DFT results

Q: What does DFT (r2SCAN) give for Li2RhGe2 (space group R-3m)?
A: The average volume of lithium atoms by Bader partitioning is 3.3 Å^3, the average volume of rhodium atoms by Bader partitioning is 21.6 Å^3 and the average volume of germanium atoms by Bader partitioning is 20.1 Å^3.